Simulation summary

Q: What does DFT-LDA give for HfZrCl8 (P2) (+1.5% biaxial strain in the (001) plane) (remark: doubtful)?
A: The mean electron effective mass is 4.93 m_e.

Q: What does DFT (PBE) give for IrTaO4 (Pmn21)?
A: The calculated band gap is 0.00 eV.

Q: What does DFT-LDA give for W2NbC2N (P3m1) (+1% biaxial strain in the (0001) plane)?
A: The volume is 10.5 Å³/atom.

Q: What does AM05 give for Pd3Co3FeMn (P4mm)?
A: The net magnetic moment is 1.50 μB/atom.

Task: estimate the DFT (PBEsol) result for TiHf2Se6 (P-3m1) (remark: doubtful).
Answer: density of states within about 0.2 eV of the Fermi level 0.173 states/eV per atom

Q: What does rev-vdW-DF2 give for MoSeTe (P-6m2) (-1% biaxial strain in the (0001) plane)?
A: The volume is 22.5 Å³/atom.

Task: estimate the DFT (PBEsol) result for ZnSnO2 (P3m1).
Answer: volume 15.1 Å³/atom

Q: What does B3LYP give for TlSbO3 (R-3)?
A: The calculated smallest direct gap is 3.827 eV.

Q: What does DFT (PBEsol) give for ZrGeSi4O12 (C2)?
A: The mean electron effective mass is 0.63 m_e.

Task: estimate the r2SCAN meta-GGA result for marcasite-type ruthenium diantimonide (remark: without LO-TO splitting).
Answer: highest zone-center phonon frequency 244 cm-1

Task: estimate the r2SCAN meta-GGA result for Co6TiMgC2 (P4/mmm) (+1% uniaxial strain along [100]).
Answer: energy relative to the unstrained cell 1.160 meV/atom and uniaxial stress, positive in tension 3.564 GPa

Q: What does r2SCAN meta-GGA give for WC-type niobium nitride (P-6m2)?
A: The density of states within about 0.2 eV of the Fermi level is 0.078 states/eV per atom.

Q: What does PW91 give for AuCsBr2Cl (Cm)?
A: The calculated band gap is 0.28 eV.

Q: What does DFT (PBEsol) give for Mn3Se2Te (P3m1) (on the lattice of Cu3Se2Te)?
A: The density of states within about 0.4 eV of the Fermi level is 0.804 states/eV per atom, the spin polarisation near the Fermi level is -12.44 % and the largest spin moment on one atom is 3.787 μB.

Q: What does DFT (PBEsol) give for TiHfSr2O6 (Amm2)?
A: The volume is 12.9 Å³/atom.

Q: What does PET-MAD-S 1.6 (machine-learned potential) give for NbVCN (P-6m2)?
A: The formation energy is -0.81 eV/atom.